First-principles data

formula; symmetry; system; method; remark; result
amorphous Si3N4 surface with 4.3 NH2 nm⁻² and 4.3 NH nm⁻²; -; "reaction [CHO2]* + Hf(NMe2)4 → NMe2* + [CHO2]Hf(NMe2)3 (Hf(NMe2)4 = tetrakis(dimethylamido)hafnium) at a full inhibitor layer of HCOOH (bound by HCOOH + NH2* → CHO2* + NH3; 4.3 per nm²), 1.16 nm² of surface per supercell"; rev-vdW-DF2//r2SCAN+rVV10; "not checked against measurements; an unconfirmed saddle; its edge-sharing tetrahedra may be unusually reactive; one patch of a glass that a learned potential made; other bonds change too; the slab has a lower form"; "transition-state energy referenced to the reactants at infinite separation -0.06 eV; activation energy Ea referenced to the adsorbed state 0.80 eV"
first transition state in the aqueous cleavage of the Si-Si bond of SiH3-SiH3 (a cluster model of silicon) by water (helped by ethylenediamine); -; "3 further explicit waters, etchant at 1 mol/L, associative path; at this point: Si-O forms and H transfer"; ωB97M-V/SMD//B3LYP-D4; -; "Si–Si(leaving group) Wiberg bond index 0.99; IAO partial charge of the central Si 0.46 e; IAO-derived partial atomic charge on the Si being displaced 0.36 e; Wiberg bond order of the Si–O bond being formed 0.19"
monoclinic ZnGaInO4; P2/m, No. 10; F in an interstitial position paired with H in an interstitial position (F_{i}–H_{i}), Ga and Zn ordered in rows, charge +1, spin 1/2, about C1 symmetry, nucleus: O with 1 Ga at 1.91 Å and 2 Zn at 2.01 to 2.02 Å, with the most spin; HSE; a lower, rearranged state exists; "oxygen-17 hyperfine interaction tensor eigenvalue closest to zero 35.6 MHz; ¹⁷O HFC principal value Aii (second largest in magnitude) 35.8 MHz; largest-magnitude principal value of the ¹⁷O hyperfine tensor -250 MHz; core correction A1c to the ¹⁷O Fermi-contact hyperfine coupling 82.4 MHz"
missing oxygen atom in amorphous In-Ga oxide with an In-to-Ga atomic ratio of 2:1; -; 180-atom model no. 3; HISS + transition-state theory with r2SCAN prefactors; "a learned potential made the glass; not checked against measurements"; "log₁₀ Dq (cm² s⁻¹), q = +2, at 100 °C -22.1; log₁₀ Dq (cm² s⁻¹), q = +2, at 200 °C -17.4; log₁₀ Dq (cm² s⁻¹), q = +2, at 300 °C -14.3; log₁₀ Dq (cm² s⁻¹), q = +2, at 400 °C -12.1"
V_O in a-In-Ga-Zn-O (In:Ga:Zn = 1:4:1); -; -; r²SCAN; "a learned potential made the glass; not checked against measurements"; σEm,LR over samples, from the deepest site, q = +2 0.33 eV
Ir; Fm-3m; free-standing 0.67 nm thick (111) film, 3 atomic layers, with 7.8 O atoms/nm² adsorbed in an ordered layer on the top face, 300 K, current along [1-21]; PBEsol on rescaled r2SCAN geometries; "not checked against measurements; functionals differ widely on its moments"; "ballistic conductance per unit width for a Fermi level shift of -0.2 eV 13.1 G₀/nm; ballistic conductance per unit width for a Fermi level shift of -0.1 eV 13.1 G₀/nm; ballistic conductance per unit width for a Fermi level shift of +0.1 eV 14.5 G₀/nm; ballistic conductance per unit width for a Fermi level shift of +0.2 eV 12.1 G₀/nm"
H transfer from CH3CH2OH* to hfac* to form Hhfac* and CH3CH2O* on the Rh(111) surface; -; Hhfac: hexafluoroacetylacetone (enol), hfac: hexafluoroacetylacetonate; rev-vdW-DF2; -; "O-H bond length in the transition state (breaking bond) 1.92 Å; O-H bond length in the transition state (forming bond) 1.01 Å; imaginary frequency of the transition state (magnitude, rigid slab) 30 cm⁻¹; net QTAIM charge on the adsorbate in the transition state -1.06 e; ZPE correction to the forward barrier -0.05 eV"
gaseous Nb(NtBu)Cl; -; name: (tert-butylimido)chloroniobium; binary-encounter-Bethe (BEB) theory on Hartree-Fock orbitals with an ωB97M-V threshold; "not checked against measurements; Hartree-Fock's electronic state may differ from DFT's"; "electron-impact total ionization cross section (TICS) at 50 eV 19.6 Å²; electron-impact total ionization cross section (TICS) at 70 eV 20.6 Å²; electron-impact total ionization cross section (TICS) at 100 eV 20.0 Å²; electron-impact total ionization cross section (TICS) at 200 eV 15.7 Å²; electron-impact total ionization cross section (TICS) at 500 eV 9.18 Å²; electron-impact total ionization cross section (TICS) at 1000 eV 5.55 Å²"
adlayer of tmeda on Si-terminated CoSi2(111); -; 1.49 nm² cell, tmeda: tetramethylethylenediamine; RPBE//rev-vdW-DF2; "not checked against measurements; lies above a mixture of thinner and denser layers in rev-vdW-DF2"; average E_ads at 2.0 adsorbates/nm², negative for exothermic adsorption 0.01 eV
bare Ta(110); -; ordered monolayer of the thiol C10H5F17S (R-SH → RS* + ½ H2, R = 1H,1H,2H,2H-perfluorodecyl), 2.61 molecules per nm², 1 per cell; rev-vdW-DF2; "this kind of calculation missed its lab check; such tilts were far too large"; off-normal tilt of the molecular chains 54 degrees
extra Cu atom in hydrogenated amorphous silicon carbide (SiC:H) with 42% H; -; mean over the most stable site of each cell; PBEsol on r2SCAN geometries; "not checked against measurements; the glass is a bond-switching model"; "E(0/1+) - E_VBM 1.01 eV; acceptor ionization energy (1-/0) 1.28 eV"
free-standing (112) slab of tetragonal (P42/nmc) HfO2 with 8 cation layers; -; clean (1×2) slab, indexed to a 3.6 Å × 3.6 Å × 5.2 Å cell; LDA on r2SCAN+rVV10 geometries; "not checked against measurements; it may have no barrier to the lower form; only metastable"; "surface energy σ (mean of both faces) 1.93 J m-2; relative energy ΔE referenced to monoclinic P21/c bulk 662.4 meV per cation; unsigned vacuum potential jump ΔV_vac between opposite faces 0.00 eV"
bare Ru(0001); -; "HfCl4 adsorbed on a full inhibitor layer of trimethylamine (bound by NMe3 → C3H8N* + ½ H2; 3.2 per nm²), less one molecule per cell,, 1.57 nm² cell, gas at 10 Pa"; transition-state theory on optB88-vdW//r2SCAN+rVV10; "not checked against measurements; with estimated vibrations"; log10 θ_mol,eq (fractional, non-reactive) at 250 °C 0.0
isolated neutral N–Al diatomic system; -; ΔE = E_pair − ΣE_atom, lowest electronic state identified; scalar-relativistic ωB97M-V; not checked against measurements; "pair interaction energy at an interatomic distance of 0.07 Å 11772.9 eV; pair interaction energy at an interatomic distance of 0.1 Å 6984.9 eV; pair interaction energy at an interatomic distance of 0.125 Å 4905.0 eV; pair interaction energy at an interatomic distance of 0.15 Å 3622.6 eV; pair interaction energy at an interatomic distance of 0.2 Å 2195.5 eV; pair interaction energy at an interatomic distance of 0.25 Å 1442.1 eV"
cubic AlRu; Pm-3m, No. 221; unsupported 0.84-nm-thick nanosheet with (110) faces, made, 4-layer slab; RPBE on rescaled r2SCAN geometries; not checked against measurements; "excess energy with respect to bulk at 0 K 0.412 eV per atom; excess energy per unit nominal surface area at 0 K 2.05 J m-2"
OH-terminated amorphous Al2O3 (7.2 OH nm⁻²); -; "reaction C2H5O* + H* → EtOH at a full inhibitor layer of ethanol (bound by EtOH + OH* → C2H5O* + H2O; 5.4 per nm²), 1.11 nm² of surface per supercell"; transition-state theory on ωB97M-V//r2SCAN+rVV10; "r2SCAN+rVV10 missed its lab check on layers' densities and losses; one patch of a glass that a learned potential made; the loss may only thin the layer; the slab has a lower form"; "log₁₀ of the net reaction rate per surface site (s⁻¹) at 150 °C, side reactions ignored 7.3; log₁₀ of the net reaction rate per surface site (s⁻¹) at 250 °C, side reactions ignored 9.1; log₁₀ of the net reaction rate per surface site (s⁻¹) at 350 °C, side reactions ignored 10.1; log₁₀ of the net reaction rate per surface site (s⁻¹) at 450 °C, side reactions ignored 10.6"
cyclo[CH(O)CHCHCHCH]* → C5H5* + O* on the Mo(321) surface; -; -; rev-vdW-DF2; not checked against measurements; reaction energy with each species adsorbed separately -1.87 eV
silicon dangling bond with two N neighbors and one O neighbor, near the interface between Si(001) and Si4O5N2; -; depth in a-Si4O5N2 = 1.9 Å, relative to interface 1; HISS; "one site in one model; one charge is only metastable; the same calculation in HSE06 missed its lab check"; thermodynamic charge-state transition energy (0/-1) from the top of the silicon valence band 1.98 eV
bixbyite In2O3; -; In-site Tc (Tc_{In}), minimum-energy configuration at every charge state; HSE; "the supercell may bias an open shell's anisotropy; not checked against measurements"; "lowest principal value of the force dipole tensor at defect charge q = +2, Fermi level at the top of the valence band (positive when it dilates the crystal) -4.5 eV; intermediate principal component of the defect elastic dipole in charge state +2, Fermi energy at the valence-band maximum, positive for a defect that expands the host -4.2 eV; largest elastic dipole eigenvalue at charge +2, Fermi energy at the valence-band maximum (positive if the lattice expands) -3.7 eV"
AlCl3 adsorbed on α-cristobalite SiO2(101) with 4.9 NH2 per nm²; -; 0.61 intact molecules per nm²; r2SCAN+rVV10; the surface is metastable, as it has a lower form; "adsorbate charge state from Bader charge analysis (net charge, electron gain negative) -0.04 e; shift in the local vacuum level above the surface upon adsorption 1.32 eV"
a-SiCN:H with 39 at.% H (modeled as Si36N22C28H54); -; reaction Si-C + H2 → Si-H + H-C of one molecule with one Si-C bond, at one 1.89 Å bond picked for a low product, with the attacked Si bonded to 1 H, 1 N and 2 C, and the leaving C to 1 H and 3 Si at angles of 90°, 110° and 146° to the bond, with the molecule beside it, before it reacts; r2SCAN+rVV10; the glass is a bond-switching model; "Bader atomic charge Q of the attacked silicon centre 2.83 e; net Bader charge on the departing C -2.10 e; Bader charge of the molecule's attacking hydrogen 0.00 e; Bader charge on the transferred H atom -0.01 e"
the gas-phase dissociative electron attachment e⁻ + NiH(dmap) → Ni(dmap) + H⁻; -; dmap: 1-dimethylamino-2-propoxo; ωB97M-V//ωB97X-D3(BJ); not checked against measurements; 0 K thermochemical limit for the reaction 2.07 eV
Si2N2O; Cmc21; Sn on Si's site, net spin 1 μB at charge -1 and 0 μB at charge -2; HISS; "one charge is never the lowest (negative U); one vibration describes it poorly; such barriers missed their lab check, and real ones can be far lower"; "classical e⁻ capture barrier (CCD curve crossing, q_initial = -1) 0.04 eV; Marcus electron-capture barrier, q = -1 0.00 eV; Eb (Marcus), hole capture, q = -2 0.97 eV"
reactant complex of the gas-phase oxidative addition NbCp(CO)3 + NH3 → NbH(NH2)Cp(CO)3; -; singlet spin state; r2SCAN-D4//ωB97X-D3(BJ); not checked against measurements; enthalpy relative to the separated reactants at 298 K -123.2 kJ/mol